compound & case & method & remark & result \\
\hline
bare TiN(100) slab & one impact of a neutral 15 eV Ar atom, impinging along the normal 0.1 Å from the top atom (N), path 0.10 Å from N at the top and 0.10 Å from Ti sunk 2.2 Å below the top, 0 K substrate, depth positive below the host's top atom, negative above & r²SCAN molecular dynamics & one trajectory, not a mean & ΔPE at 1.3 fs -0.03 eV; ΔPE at 8.9 fs 0.08 eV; ΔPE at 16.7 fs 1.13 eV; ΔPE at 25.2 fs 5.11 eV; ΔPE at 44.6 fs 10.13 eV; ΔPE at 47.2 fs 10.44 eV \\
fluorine-modified reconstructed m-HfO2(001), with O replaced by 2 F (8.5 per 100 Å²) & recoil ejection of HfF from the surface, single-trajectory MD, 6.349 eV recoil of the whole HfF group along the outward surface normal, 1 Hf-O and 5 Hf-F bonds to the surface, Hf 1.57 Å below the highest atom, 1.06 nm² cell, 0 K & r²SCAN molecular dynamics & may be off, as the trajectory didn't conserve energy well & ΔPE at 310.56 fs 4.52 eV; ΔPE at 391.56 fs 4.42 eV \\
bare bixbyite Y2O3(111) & recoil ejection of O from the surface, T = 0 K, cell area A = 1.94 nm², E_recoil = 10.19 eV, outward and ⊥ surface, outermost O bound to 3 substrate Y atoms, single trajectory & r²SCAN molecular dynamics & - & ΔPE at 4.94 fs 1.11 eV; ΔPE at 10.41 fs 3.50 eV; ΔPE at 15.8 fs 5.50 eV; ΔPE at 23.86 fs 7.09 eV; ΔPE at 33.86 fs 7.94 eV; ΔPE at 43.33 fs 8.30 eV \\
HCl-dosed α-quartz SiO2(0001) (9.7 geminal silanols nm⁻², 2.8 HCl nm⁻²) & one impact of a neutral 25 eV Ar atom, incident along the normal, on a line that passes 1.88 Å from Cl 2.1 Å above the top and 0.48 Å from H 0.6 Å above the top, slab at 0 K, depths below the host's highest atom, negative above it & r²SCAN molecular dynamics & the total energy wasn't well conserved; one trajectory, not a mean & ΔPE at 39 fs 6.60 eV; ΔPE at 41.3 fs 7.74 eV; ΔPE at 87.5 fs 13.61 eV; ΔPE at 157.7 fs 13.50 eV; ΔPE at 232.4 fs 9.69 eV; ΔPE at 324.6 fs 6.65 eV \\
rearranged form of amorphous Al2O3 with OH, then modified (OH replaced by F: 5.4 per nm²) & recoil ejection of AlF from the surface, kick along the outward normal to the group AlF as a whole, which has 2 Al-O and 2 Al-F bonds to the surface and whose Al lies 1.39 Å below the highest atom, 1.11 nm² cell at 0 K, one trajectory after a recoil of 12.31 eV & r²SCAN molecular dynamics & a learned potential made the glass & ΔPE at 103.99 fs 6.89 eV; ΔPE at 139.99 fs 7.14 eV \\
initially bare Si(100), with buckled dimers (p(2×2)), after adding 10.2 Cl per nm² & one impact of a neutral 15 eV Ar atom, incident along the normal, aimed at a point 0.1 Å from the highest atom, which is Cl, on a line that passes 0.10 Å from Cl 1.0 Å above the top and 1.68 Å from Si at the top, slab at 0 K, depths below the host's highest atom, negative above it & r²SCAN molecular dynamics & one trajectory, not a mean & ΔPE at 107.2 fs 10.61 eV; ΔPE at 149.2 fs 9.60 eV; ΔPE at 233.2 fs 9.06 eV; ΔPE at 359.2 fs 9.16 eV; ΔPE at 485.2 fs 7.31 eV; ΔPE at 569.2 fs 7.17 eV \\
clean Al(111) surface after addition of 3.6 Cl/nm² & recoil ejection of AlCl from the surface, kick along the outward normal to the group fragment of 1 Al and 1 Cl as a whole with ligands that it shared with its neighbours, which has 8 Al-Al and 1 Cl-Al bonds to the surface and whose Al lies 3.55 Å below the highest atom, 0.83 nm² cell at 0 K, one trajectory after a recoil of 4.001 eV & r²SCAN molecular dynamics & - & ΔPE at 15.56 fs 0.31 eV; ΔPE at 31.5 fs 0.86 eV; ΔPE at 47.99 fs 1.38 eV; ΔPE at 69.96 fs 2.09 eV; ΔPE at 93.29 fs 2.54 eV; ΔPE at 124.46 fs 2.84 eV \\
initially bare Ru(0001) after adding 15.9 O per nm² & one impact of a neutral 25 eV Ar atom, normal incidence, impact parameter 0.79 Å to O (1.2 Å above the top) and 0.77 Å to Ru (at the top), slab at 0 K, depths below the host's highest atom, negative above it & r²SCAN molecular dynamics & one trajectory, not a mean & ΔPE at 56.9 fs 13.93 eV; ΔPE at 71.9 fs 15.62 eV; ΔPE at 86.9 fs 11.65 eV; ΔPE at 101.7 fs 14.93 eV; ΔPE at 142.2 fs 11.81 eV; ΔPE at 469.6 fs 6.45 eV \\
structurally rearranged model of a-Si3N4 with F and NH species & one impact of a neutral 15 eV Ar atom, impinging along the normal, aimed 0.1 Å from the highest Si, with the line 0.69 Å from an F atom 0.6 Å over the top and 0.10 Å from an Si atom 0.8 Å under the top, surface at 0 K, depths below the host's highest atom (above it negative) & r²SCAN molecular dynamics & one trajectory, not a mean; a learned potential made the glass & ΔPE at 1.3 fs -0.01 eV; ΔPE at 8.8 fs 0.12 eV; ΔPE at 16.3 fs 1.47 eV; ΔPE at 23.8 fs 4.98 eV; ΔPE at 25.3 fs 5.12 eV; ΔPE at 38.8 fs 3.95 eV \\
Si0.5Ge0.5(100)-(2×1), with one Cl on each dimer atom & one impact of a neutral 35 eV Ar atom, incident along the normal, aimed at a point 0.1 Å from the highest atom, which is Cl, on a line that passes 0.10 Å from Cl 2.0 Å above the top and 0.75 Å from Ge at the top, slab at 0 K, depths below the host's highest atom, negative above it & r²SCAN molecular dynamics & one trajectory, not a mean & ΔPE at 1 fs -0.01 eV; ΔPE at 6 fs 0.07 eV; ΔPE at 11 fs 1.05 eV; ΔPE at 16.2 fs 7.21 eV; ΔPE at 21.4 fs 18.79 eV; ΔPE at 25.9 fs 16.27 eV \\
surface formed when 3.1 F atoms per nm² are added to clean Ge(100) with p(2×2) dimer buckling & recoil ejection of F from the surface, single recoil event of 5.156 eV, outermost F knocked outward at 0° to the surface normal, 1 F-Ge bond to the substrate, 1.28 nm² supercell at 0 K & r²SCAN molecular dynamics & - & ΔPE at 7.82 fs 1.36 eV; ΔPE at 17.45 fs 2.78 eV; ΔPE at 29.91 fs 3.61 eV; ΔPE at 42.61 fs 3.99 eV; ΔPE at 60.23 fs 4.23 eV \\
MgO(100) after 8.5 per nm² O-to-2 F replacements on the bare surface & recoil ejection of MgF4 from the surface, kick along the outward normal to the group MgF4 as a whole with ligands that it shared with its neighbours, which has 1 Mg-O and 6 F-Mg bonds to the surface and whose Mg is outermost, 1.41 nm² cell at 0 K, one trajectory after a recoil of 11.25 eV & r²SCAN molecular dynamics & - & ΔPE at 191.76 fs 9.06 eV \\
bare W(100) slab & one impact of a neutral 15 eV He atom, perpendicular impact on a slab at 0 K, lateral offsets of 1.86 and 1.91 Å from two uppermost W atoms, depth positive below the highest host atom and negative above & r²SCAN molecular dynamics & one trajectory, not a mean & ΔPE at 16.6 fs 9.37 eV; ΔPE at 20.2 fs 7.65 eV; ΔPE at 23 fs 13.50 eV; ΔPE at 51.5 fs 10.46 eV; ΔPE at 115.7 fs 10.17 eV; ΔPE at 178.3 fs 11.07 eV \\
single WS2 sheet & one impact of a neutral 5 eV Cl atom, along the surface normal, aim point offset 0.1 Å from the uppermost W atom, line of flight 1.77 Å from a top-layer S and 1.80 Å from a second top-layer S, substrate at 0 K, depths positive below the host's highest atom, negative above & r²SCAN molecular dynamics & one trajectory, not a mean & ΔPE at 1.3 fs -0.34 eV; ΔPE at 12.9 fs -0.39 eV; ΔPE at 24.7 fs 0.21 eV; ΔPE at 41.2 fs 3.14 eV; ΔPE at 44.2 fs 3.57 eV; ΔPE at 75.7 fs 2.64 eV \\
clean Mo(110) surface after addition of 7.2 Cl/nm² & recoil ejection of MoCl2 from the surface, outward normal recoil on the MoCl2 moiety as a whole, bridging ligands shared with neighbours included, surface coordination 10 Mo-Mo/4 Cl-Mo, Mo 1.90 Å down from the highest atom, 0.84 nm² surface cell, 0 K, 9.827 eV, one trajectory & r²SCAN molecular dynamics & - & ΔPE at 16.03 fs 1.47 eV; ΔPE at 32.97 fs 3.30 eV; ΔPE at 54.46 fs 4.64 eV; ΔPE at 79.67 fs 6.04 eV; ΔPE at 105.93 fs 6.95 eV; ΔPE at 146.12 fs 7.81 eV \\
AlN(0001) fully capped at the top Al atoms by NH2 (three in four) and NH3 (one in four) & recoil ejection of NH3 from the surface, one run with NH3 recoiling as a unit at an initial 2.618 eV along the outward normal, bound to the surface by 1 N–Al bond, its N starting 0.61 Å below the uppermost atom, 1.00 nm² supercell at 0 K & r²SCAN molecular dynamics & may be off, as the trajectory didn't conserve energy well & ΔPE at 154.3 fs 2.30 eV \\